First-principles data

Crystal  Symmetry  Theory  ΔHf [eV per atom]
LaLu5IrTe2  Amm2  r2SCAN+SOC  -0.9